defect chalcopyrite ZnGa2Se4 in I-4 was studied in perturbation theory for the dielectric response (r2SCAN), where its high-frequency relative permittivity used in polaron modelling equals 6.83.